Formula & Space group & Case & Method & Remark & Result \\
\hline
amorphous InGaZnO$_4$ bearing 6.9 OH groups per square nanometer & - & Ti atom (in C6H18N3Ti; bonded to 3 N, and to 2 O of the surface) of the adsorbed product of the step O-H* + Ti(NMe2)4 → O-Ti(NMe2)3* + HNMe2, adsorbed at a surface density of 0.86 × 10¹⁴ per cm² & HSE06 ΔSCF on r2SCAN+rVV10 geometries & its lab check passed, but had no case like this; one small patch, and a learned potential made the glass; the surface is metastable, as it has a lower form; its calibration, in a metal, may not carry over; the product may have lower forms; less sure for a transition metal in a compound & Ti 2p3/2 XPS peak position on a binding-energy scale zeroed at the adsorbate-free surface's vacuum level and calibrated with one measured line 461.13 eV \\
tetragonal perovskite BaTiO$_3$ & - & oxygen-site carbon (CO), 2c site, 2-fold coordinated by titanium, average site–Ti distance 1.99 Å & r2SCAN with HSE06 band edges & the perfect host is probably unstable at 0 K & zero-phonon line energy E$_{ZPL}$ for capture of a hole by the defect with charge 0 2.25 eV; d$_{FC}$ (hole capture, initial charge state 0) 1.60 eV; ⟨ħω⟩ (h⁺ capture, initial q = 0) 29 meV; lower limit on the Huang–Rhys factor for hole capture by a center of charge 0 55.7; classical hole capture barrier (q = 0) 0.07 eV \\
α-quartz SiO$_2$ & - & interstitial iridium atom (Ir$_{i}$), net charge -1 e & r2SCAN meta-GGA & such values missed their lab check & O 1s initial-state CLS (binding-energy scale, perfect-crystal reference) of one atom at a distance of 2.0 Å from the defect centre -1.23 eV; O 1s initial-state CLS (binding-energy scale, perfect-crystal reference) of one atom at a distance of 2.1 Å from the defect centre 0.75 eV; O 1s initial-state CLS (binding-energy scale, perfect-crystal reference) of one atom at a distance of 2.9 Å from the defect centre -0.40 eV; O 1s initial-state CLS (binding-energy scale, perfect-crystal reference) of one atom at a distance of 3.0 Å from the defect centre -1.54 eV; initial-state O 1s core-level binding-energy shift relative to the perfect crystal (single atom 3.1 Å from the defect center, lower value of the 2 inequivalent sites at that distance) -1.62 eV; initial-state O 1s core-level binding energy shift relative to the pristine crystal for an atom 3.1 Å from the defect center (higher value of 2 inequivalent site types at that distance) -0.57 eV \\
SiH$_3$Cl(ads) → SiH$_2$Cl(ads) + H(ads) on hexagonal MoSi$_2$(10$\bar{1}$1) (Si termination) & - & - & RPBE//rev-vdW-DF2 & not checked against measurements; a pose with a barely broken bond is lower & reaction energy with each species adsorbed separately -0.57 eV \\
amorphous In-Ga oxide (In:Ga = 1:5) & - & Ga atom (neighbours O at 1.89, 1.89 and 1.89 Å; nearest metal Ga at 3.03 Å; 2.33 Å from the defect) with the most spin in its sphere at an O vacancy holding one H (charge 0; as H on metal; the missing O was bonded to 3 Ga; nearest metals Ga at 1.6 Å, Ga at 1.9 Å, Ga at 2.3 Å, Ga at 3.4 Å and Ga at 3.6 Å) & LAK on r2SCAN geometries & not checked against measurements; a learned potential made the glass; the isotropic part lacks core polarization; this form is never the stable one in HSE06 & A$_{iso}$(⁶⁹Ga) 3297 MHz; smallest-magnitude ⁶⁹Ga A-tensor principal value 3213 MHz; ⁶⁹Ga hyperfine tensor eigenvalue of second-largest magnitude 3214 MHz; gallium-69 principal hyperfine parameter A of largest magnitude 3463 MHz \\
GaN & - & gallium-site platinum (PtGa), charge 0, spin 3/2, about C3v symmetry, nucleus: Ga with 4 N at 1.94 to 1.95 Å, 6.38 Å from the atom with the most spin, mean of 6 alike & r2SCAN on HSE06 geometries & - & ⁶⁹Ga quadrupolar coupling constant C$_Q$ 2.72 MHz; net spin within the atom's Voronoi cell 0.001 electrons \\
Mg and Ta co-doped wurtzite AlN (25% and 12.5% of cation sites, respectively) & - & (0001)-oriented film at -3% biaxial strain, single Al$_{30}$Mg$_{12}$Ta$_6$N$_{48}$ special quasirandom structure, monodomain & r2SCAN+rVV10 & not checked against measurements & piezoelectric coefficient e$_{33}$ 1.26 C/m2; piezoelectric coefficient e$_{31}$ -0.70 C/m2; piezoelectric coefficient e$_{15}$ -0.52 C/m2; thin-film piezoelectric stress constant e31,f (clamped) -1.16 C/m2 \\
reaction (EtCp)* → cyclo[C(CHCH3)CHCHCHCH]* + H* on Si-terminated IrSi(011) (axes b < a < c) & - & - & harmonic transition-state theory on optB88-vdW//rev-vdW-DF2 & the same calculation in rev-vdW-DF2 missed its lab check on barriers & log10 k$_{fwd}$ (s⁻¹) at 200 °C 8.7; log10 k$_{fwd}$ (s⁻¹) at 300 °C 9.3; log10 k$_{fwd}$ (s⁻¹) at 400 °C 9.8; log₁₀(k_−1/s⁻¹), reverse step, per site with θ = 1 for each reacting adsorbate, T = 300 °C 8.4 \\
gas-phase dissociative ionization e⁻ + SiH2(OMe2) → SiH(OMe2)⁺ + H + 2 e⁻ & - & - & CCSD(T)//ωB97X-D3(BJ) & not checked against measurements & 0 K thermochemical threshold energy 9.19 eV \\
gas-phase conversion of Sn(CH$_3$)$_4$ to Sn(SiH$_3$)(CH$_3$)$_3$ via silylation by SiH$_4$ with release of CH$_4$ & - & - & ωB97M-V//ωB97X-D3(BJ) & - & Eckart tunneling correction factor for the highest transition state at 100 °C 6; Eckart tunneling correction factor for the highest transition state at 200 °C 2.6; Eckart tunneling correction factor for the highest transition state at 300 °C 1.8; Eckart tunneling correction factor for the highest transition state at 400 °C 1.5 \\
Co & P6$_3$/mmc & cleavage along a (0001) plane doped with Cd at Co sites, 4.78 Cd atoms/nm² (1 per 4 primitive surface cells), charge-neutral supercell, cleaved between atomic layers 1.98 Å apart & RPBE on rescaled PBEsol geometries & not checked against measurements & change in the work of rigid separation from the pure host value, per cadmium atom -1.07 eV; σ$_{max}$ of the rigid traction–separation curve (estimated at the PBEsol peak position) 23.7 GPa; estimated change in peak cohesive stress (σ$_{max}$ − σ$_{max}$,pure)/σ$_{max}$,pure at the PBEsol peak-traction opening -18.1 % \\
pre-reactive complex in the gas-phase reaction of MoOF$_4$ with SiH(OSiH$_3$)$_3$ to give MoH(O)F$_3$ and SiF(OSiH$_3$)$_3$ & - & singlet; second reactant: a molecular model of a hydride; surface modeled: silica & ωB97M-V//ωB97X-D3(BJ) & not checked against measurements & enthalpy relative to the separated reactants at 298 K -59.4 kJ mol⁻¹ \\
Al(NMe2)3 adsorbed on bare Ru(0001) & - & not dissociated, surface concentration 0.99E14 cm-2 & rev-vdW-DF2 & the same calculation in r2SCAN+rVV10 missed its lab check; counts from the monomer, though the vapour can be largely dimers & adsorption energy E$_{ads}$ (negative = exothermic) -3.27 eV \\
electron-attachment-induced cleavage of vapor-phase RuOF$_4$ into neutral RuOF$_3$ and the atomic fluorine anion & - & - & B2GP-PLYP-D3(BJ)//ωB97X-D3(BJ) & not checked against measurements & 0 K thermochemical threshold energy -0.23 eV \\
surface-hydroxylated m-HfO$_2$($\bar{1}$11) (2.3 OH_t and 2.3 OH_br per nm²) & - & Hf atom (in C12H15HfO; bonded to O and 10 C, and to O of the surface) of the adsorbed product of the step O-Hf(MeCp)2(OMe)* + H2O → O-Hf(MeCp)2(OH)* + MeOH (earlier: Hf(MeCp)2Me(OMe) binds at O-H and loses Me as CH4), adsorbed at a surface density of 0.76 × 10¹⁴ per cm² & r2SCAN ΔSCF on r2SCAN+rVV10 geometries & its lab check passed, but had no case like this; its calibration, in a metal, may not carry over; the product may have lower forms; less sure for a transition metal in a compound & Hf 4f7/2 XPS peak position on a binding-energy scale zeroed at the adsorbate-free surface's vacuum level and calibrated with one measured line 21.30 eV \\
Si(001) 2×1 surface, H-terminated away from the reaction site, with one C atom in the nearest top-layer site of the same kind not bonded to the reaction site & - & reaction SiHCl3(g) → SiHCl2* + Cl* (dissociative adsorption) at the two atoms of one dimer (bare Si and bare Si), surface supercell of 2.36 nm² & r2SCAN+rVV10 & this method missed its lab check on barriers & activation energy from the adsorbed state 0.26 eV; E$_{TS}$ relative to separated reactants -0.17 eV; reverse barrier height E$_b$,rev 2.28 eV; ΔE‡_overall, largest rise from any state to a subsequent one 0.26 eV \\